{"formula": "WMn2", "sg": "No. 227", "case": "Cr at the Mn position (Cr_Mn), site fraction 1/16", "xc": "DFT-HSE06", "remark": "doubtful: the cell isn't fully relaxed", "substitution energy E_sub [eV]": -0.91}